Calculated properties

r2SCAN+rVV10 gives a free-standing (011) film of 7 cation layers cut from non-polar orthorhombic (Pbcn) HfO2 (indexed on a 4.9 × 5.7 × 5.2 Å cell, bare) (remark: not checked against measurements) a mean bond distance from surface O to its 2 nearest-neighbor cations of 1.97 Å, an average Bader charge of 2-fold coordinated surface O of -1.25 e, a mean bond distance from surface O to its 3 nearest-neighbor cations of 2.06 Å and an average Bader charge of 3-fold coordinated surface O of -1.31 e.